DFT results

reaction TiI4* + Si* → TiI3* + SiI* on Si-terminated TiSi(210) (axes b < c < a)
functional: RPBE//rev-vdW-DF2
remark: this method puts whole depositions too far uphill
Δ_rE for separately adsorbed species: -0.16 eV

amorphous SiO₂ with 4.1 OH/nm², reaction OH* + iPrOH → OiPr* + H2O (iPrOH = isopropanol), 1.45 nm² supercell
functional: optB88-vdW//r²SCAN+rVV10
remark: not checked against measurements; one patch of a glass that a learned potential made; the gaseous product is hardly bound there; the slab has a lower form
reaction energy with the products still adsorbed, referenced to the separated reactants: -0.28 eV

reaction Cu(hfac)(cod)* + H* → Cu(cod)* + Hhfac* on Cu(111), Hhfac: hexafluoroacetylacetone (enol), cod: 1,5-cyclooctadiene, hfac: hexafluoroacetylacetonate
functional: rev-vdW-DF2
remark: this method puts whole depositions too far uphill
Δ_rE for separately adsorbed species: -0.01 eV

reaction Mo(CH2CHCH2)Cp(CO)2* → MoCp(CO)2* + CH2CHCH2* on Mo(111)
functional: r²SCAN+rVV10//rev-vdW-DF2
remark: this method puts whole depositions too far uphill
Δ_rE for separately adsorbed species: -1.67 eV

loss of one H atom from adsorbed CH₂C(CH₂)OH to the Ni(111) surface, leaving CH₂C(CH)OH* and H*
functional: r²SCAN+rVV10//rev-vdW-DF2
remark: not checked against measurements
Δ_rE for separately adsorbed species: -0.07 eV

cyclo[CH₂CHCHCHCHCH]* decomposition to C₆H₆* and adsorbed atomic hydrogen on the (211) surface of iridium
functional: optB88-vdW//rev-vdW-DF2
remark: not checked against measurements
Δ_rE for separately adsorbed species: -0.40 eV

clean (0001) surface of ruthenium, reaction Ru(PhEt)(Et-chd) → Ru(PhEt)* + Et-chd* (Ru(PhEt)(Et-chd) = (1-ethyl-1,4-cyclohexadiene)(ethylbenzene)ruthenium) at a full inhibitor layer of bis(dimethylamino)dimethylsilane (bound by SiMe2(NMe2)2 → SiC6H17N2* + ½ H2; 1.9 per nm²), 1.57 nm² supercell
functional: optB88-vdW//r²SCAN+rVV10
remark: not checked against measurements; a spectator ligand has slipped on or left its metal; the inhibitors move aside, over an unknown barrier
reaction energy with the products still adsorbed, referenced to the separated reactants: -0.71 eV

BPSG with an atomic ratio B:P:Si = 3:2:14 (modeled as Si₂₈B₆P₄O₇₅), reaction B-O + HCl → B-Cl + H-O of one molecule with one B-O bond, at a representative 1.38 Å B–O bond, attacked B coordinated by 3 O, leaving O by 1 B and 1 P, B–O–P angle 142°
functional: r²SCAN on r²SCAN+rVV10 geometries
remark: the same calculation in r2SCAN+rVV10 missed its lab check on reaction energies; the glass is a bond-switching model
reaction energy relative to the gas-phase molecule and the pristine glass (negative = exothermic): 0.81 eV

the reaction PF2* → PF* + F* on Al/Ir-terminated IrAl(110)
functional: optB88-vdW//rev-vdW-DF2
remark: not checked against measurements; an adsorbate has partly split
Δ_rE for separately adsorbed species: -0.02 eV

elementary step SiF₂CH₃* + * → CH₃* + SiF₂* on tetragonal WSi₂(112) with Si termination
functional: optB88-vdW//rev-vdW-DF2
remark: not checked against measurements
Δ_rE for separately adsorbed species: -0.09 eV

(001)-(2×1) surface of Si, clean away from the reaction site, reaction H* + H* → H2(g) (recombinative desorption) at facing atoms of two dimer rows (Si-H and Si-H), 2.36 nm² surface cell
functional: rev-vdW-DF2//r²SCAN+rVV10
remark: not checked against measurements; a bare dimer is flat rather than buckled in some state; a state with two lone dangling bonds may have a lower, spin-polarized form
reaction energy ΔE_r to the isolated products: 1.43 eV

decomposition of adsorbed SiH₂N(C(CH₃)(NCH(CH₃)₂))(CH(CH₃)₂) to adsorbed N,N'-diisopropylacetamidinate and adsorbed SiH₂ on the silicon-terminated (111) surface of NiSi₂, iPr-amd: N,N'-diisopropylacetamidinate
functional: optB88-vdW//rev-vdW-DF2
remark: not checked against measurements
Δ_rE for separately adsorbed species: 0.10 eV

amorphous Si₃N₄ with 4.3 NH₂ and 4.3 NH per 100 Å² of surface, reaction N-H* + HfI4 → N-HfI3* + HI at a full inhibitor layer of acetylacetone (enol) (bound by Hacac + NH2* → C5H7O2* + NH3; 3.4 per nm²), less one molecule per cell,, 1.16 nm² supercell
functional: HSE06-D3(BJ)//r²SCAN+rVV10
remark: not checked against measurements; its edge-sharing tetrahedra may be unusually reactive; one patch of a glass that a learned potential made; the slab has a lower form
ΔE_r for non-interacting reactants going to non-interacting products: -0.06 eV

the reaction Ni(Me-amd)2* → Ni(CH3NC(CH3)NCH2)(Me-amd)* + H* on Al/Ni-terminated NiAl(110), Me-amd: N,N'-dimethylacetamidinate
functional: RPBE//rev-vdW-DF2
remark: this method puts whole depositions too far uphill
Δ_rE for separately adsorbed species: 0.88 eV

dimerized Si₀.₅Ge₀.₅(100)-(2×1) with all dimer atoms singly capped by hydrogen, etch step (*Ge)2(*SiH)GeH + F(g) → (*Ge)2(*SiH)Ge• + HF(g) (F• taking H), 1.22 nm² surface cell
functional: RPBE//r²SCAN+rVV10
remark: not checked against measurements; one random arrangement of the alloy
ΣE(isolated products) − ΣE(isolated reactants): -2.97 eV
ΔE (separated reactants → adsorbed products): -2.95 eV
desorption energy of the gas-phase product: -0.02 eV

amorphous WO3 with 4.1 OH per nm² (a model of tungsten's native oxide), reaction Ru(cymene)(chd) → C16H21Ru* + H* (by C-H scission; Ru(cymene)(chd) = (1,3-cyclohexadiene)(p-cymene)ruthenium), 1.46 nm² cell
functional: optB88-vdW//r²SCAN+rVV10
remark: not checked against measurements; one patch of a glass that a learned potential made
reaction energy with the products still adsorbed, referenced to the separated reactants: -0.24 eV

the reaction BF2* → BF* + F* on W(110)
functional: rev-vdW-DF2
remark: not checked against measurements
Δ_rE for separately adsorbed species: -0.57 eV

amorphous HfO₂ with 6.7 OH/nm², reaction O-H* + Hf(NMe2)4 → O-Hf(NMe2)3* + HNMe2 (Hf(NMe2)4 = tetrakis(dimethylamido)hafnium) at a full inhibitor layer of trimethoxy(phenyl)silane (bound by SiPh(OMe)3 + H* → SiC8H11O2* + CH4O; 2.5 per nm²), less one molecule per cell,, 1.19 nm² supercell
functional: ωB97M-V//r²SCAN+rVV10
remark: not checked against measurements; a surface atom is drawn up, over an unknown barrier; one patch of a glass that a learned potential made; the reference layer relaxed to a lower form
reaction energy with the products still adsorbed, referenced to the separated reactants: -1.15 eV
ΔE_r for non-interacting reactants going to non-interacting products: -0.84 eV

otherwise bare Si(001)-(2×1) with one P atom immediately beneath the site, reaction SiH2Cl* → SiH2* + Cl* (decomposition of an adsorbed fragment; the group's Cl moves to a surface Si atom that is three or more bonds from its site, and its Si atom bonds to a surface Si atom that is two bonds from its site) at the two atoms of one dimer (Si-SiH2Cl and Si-Cl), 2.36 nm² surface cell
functional: HSE06-D3(BJ)//r²SCAN+rVV10
remark: not checked against measurements; a state with two lone dangling bonds may have a lower, spin-polarized form; its electronic state is in doubt
energy change of the reaction: -0.74 eV

amorphous InGaZnO4, reaction Zn-O + HF → Zn-F + H-O of one molecule with one Zn-O bond, at one 2.05 Å bond picked for a low transition state, with the attacked Zn bonded to 4 O, and the leaving O to 2 Ga and 2 Zn at angles of 99°, 113° and 126° to the bond
functional: rev-vdW-DF2 on r²SCAN+rVV10 geometries
remark: the same calculation in r2SCAN+rVV10 missed its lab check on reaction energies; a learned potential made the glass; other bonds change too; the search is unsure in glasses with a metal; the molecule falls apart with no barrier
reaction energy relative to the gas-phase molecule and the pristine glass (negative = exothermic): -0.37 eV

pristine TiN(100), reaction MoCl5 → MoCl4* + Cl* at a full inhibitor layer of acetic acid (bound by AcOH → C2H3O2* + ½ H2; 5.6 per nm²), 1.78 nm² supercell
functional: optB88-vdW//r²SCAN+rVV10
remark: not checked against measurements; a product has no bond to the surface, and might desorb; its electronic state is in doubt
reaction energy with the products still adsorbed, referenced to the separated reactants: 0.16 eV

amorphous Al2O3 with 7.2 OH per nm², reaction Mo(MeCp)(CO)2(NO) → Mo(MeCp)(CO)(NO)* + CO (Mo(MeCp)(CO)2(NO) = dicarbonyl(methylcyclopentadienyl)(nitrosyl)molybdenum) at a full inhibitor layer of bis(dimethylamino)dimethylsilane (bound by SiMe2(NMe2)2 + H* → SiC4H12N* + C2H7N; 1.8 per nm²), 1.11 nm² cell
functional: HSE06-D3(BJ)//r²SCAN+rVV10
remark: not checked against measurements; one patch of a glass that a learned potential made; the slab has a lower form
reaction energy with the products still adsorbed, referenced to the separated reactants: 0.57 eV
ΔE_r for non-interacting reactants going to non-interacting products: 0.75 eV

surface reaction CH₃Cl_ads → CH₃_ads + Cl_ads on CoSi₂(110), Co/Si termination
functional: r²SCAN+rVV10//rev-vdW-DF2
remark: not checked against measurements
Δ_rE for separately adsorbed species: -1.44 eV

reaction Rh(cod)* + O* → Rh(cyclo[CH2CH2CHCHCH2CHCHCH])* + OH* on Rh(111), cod: 1,5-cyclooctadiene
functional: RPBE//rev-vdW-DF2
remark: this method puts whole depositions too far uphill
Δ_rE for separately adsorbed species: 0.49 eV